Simulation summary

| Formula | Space group | Theory | Theoretical minimum direct energy gap [eV] |
|---|---|---|---|
| C8H6Se2 | P2_1/c, #14 | HSE06+D3(BJ) | 3.302 |
| W2Se3Te | P3m1, #156 | TPSS | 1.064 |